DFT results

LiMgGaO3 (space group Imm2) | MVS | average electron effective mass 0.37 m_e
KBiSeTe (space group R3m, No. 160) | r²SCAN | average electron effective mass 0.18 m_e
Ca2PtO4 (space group Cmmm, No. 65) | LDA | average electron effective mass 1.16 m_e
CsAuC2 (space group P42/mmc, No. 131) | r2SCAN+SOC | average electron effective mass 0.38 m_e
KAg3Se2 (space group P-3m1) | r²SCAN | average electron effective mass 0.35 m_e
MgTa2O6 (magnesium tantalate) (space group Amm2, No. 38) | r²SCAN (remark: doubtful) | average electron effective mass 1.53 m_e
Ba2SrMn2O8 (space group R-3m, No. 166) | PBEsol | average electron effective mass 1.49 m_e
YSc2In2N5 (space group R-3m, No. 166) | r2SCAN-L | average electron effective mass 0.64 m_e
YScAs2O8 (space group I-4m2, No. 119) | HISS | average electron effective mass 0.57 m_e
B7N4P3 (space group I-4m2, No. 119) | TASK | average electron effective mass 0.78 m_e
BeNaAgSiSe4 (space group I-4, No. 82) | LDA | average electron effective mass 0.16 m_e
Li2CdSnSeSTe2 (space group Cm, No. 8) | r2SCAN-L (remark: doubtful) | average electron effective mass 0.30 m_e
Rb2CsKAg4Te4 (space group C2/m, No. 12) | PBEsol | average electron effective mass 0.06 m_e
Hg2Tl4Cl3F (space group C222, No. 21) | PBEsol (remark: doubtful) | average electron effective mass 0.33 m_e
Na2AsF5 (space group I4mm, No. 107) | r²SCAN | average electron effective mass 1.03 m_e
GaAlN2 (space group P3m1, No. 156) | rSCAN | average electron effective mass 0.25 m_e
B4P2AsSb (space group P3m1) | WC (remark: doubtful: the gap is so narrow that the bands may be inverted) | average electron effective mass 0.35 m_e
ZnAg2TiS4 (space group I-4) | r²SCAN | average electron effective mass 0.84 m_e
KMgZnBO3Cl2 (space group R3, No. 146) | r²SCAN | average electron effective mass 0.52 m_e
GdGeO (space group C2/m) | r²SCAN (remark: doubtful) | average electron effective mass 0.76 m_e
SrPbCu4O4 (space group I-4m2, No. 119) | r2SCAN+rVV10 | average electron effective mass 0.71 m_e
NaLiZnSnSe4 (space group Pc, No. 7) | HSE06 | average electron effective mass 0.28 m_e
elpasolite Cs2NaLuBr6 | WC | average electron effective mass 0.30 m_e
Ag2HgGeS2Se2 (space group C2) | mBJ | average electron effective mass 0.17 m_e